Computed values

* freestanding HfO$_{2}$ membrane with (001) faces and 6 cation layers, derived from the tetragonal P42/nmc polymorph, Miller indices referred to a 3.6 × 3.6 × 5.2 Å cell, 1 H$_{2}$O adsorbed per 25 Å² surface cell on each side: r2SCAN+rVV10 (remark: not checked against measurements; the film left that phase as it relaxed, and what it became depends on the search; rough) ΔE(S→T) 5.2 eV
* Te substitutional at the Se site of freestanding single-layer GaSe: HSE06 (remark: a lower bound, as the guest's own compounds aren't counted; not checked against measurements) uncharged-defect formation energy (Ga-rich, μ_Te from solid Te) -0.84 eV, uncharged-defect formation energy (Se-rich, μ_Te from solid Te) 0.58 eV
* gaseous MgCl(NHMe)⁺, doublet, cation of: chloro(methylamido)magnesium: ωB97X-D3(BJ) Hirshfeld atomic charge of Mg 0.89 e, Hirshfeld atomic charge of Cl -0.28 e, Hirshfeld charge on the methylamido ligand 0.40 e, Hirshfeld spin population on the Mg atom 0.04, Hirshfeld spin population on the Cl atom 0.00, Hirshfeld spin population on the methylamido ligand 0.96
* aqueous cleavage of the Si-O bond of Si(OH)2(O⁻)-OSiH3 (a cluster model of SiO2 in an alkali) by acid hydrolysis with H3O⁺, extra explicit waters: 3, etchant: 1 M, mechanism: associative: r2SCAN-D4/SMD//B3LYP-D4 (remark: this method missed its lab check) Gibbs free energy of the reactant complex relative to the separated reactants at 25 °C -67.8 kJ mol⁻¹, Gibbs free energy of the first transition state (Si-O bond formation) relative to the separated reactants at 25 °C -19.7 kJ mol⁻¹, ΔG for forming the first intermediate, an adduct, from the separate reactants at 25 °C -22.7 kJ mol⁻¹, G(INT2, adduct) − G(separated reactants) at 25 °C -1.3 kJ mol⁻¹, ΔG of the product complex vs. separated reactants (25 °C) -52.5 kJ mol⁻¹